First-principles data

With vdW-DF-cx, we obtain for Ta substituting for Sn in SnSSe (space group P-3m1) (25% Ta) (remark: doubtful) a net spin magnetisation per cell of 0.451 μB and a maximum atom-resolved spin moment of 0.285 μB. With DFT (PBEsol), we obtain for the (001) surface of TiO2-II (space group Pbcn) (7.3 Å film) a specific surface energy of 1.33 J m⁻². As measured, TiO2 (rutile, P42/mnm) has a mean surface energy of 2.2 J/m² (anhydrous surface).